Q: What does BEEF-vdW give for Heusler Pd2InMg (remark: doubtful: it includes the strain energy of another functional's geometry)?
A: The ΔHf is -0.63 eV per atom.

Q: What does PET-OMat-S (machine-learned potential) give for RhSn2 (I4/mcm)?
A: The ΔHf is -0.41 eV per atom.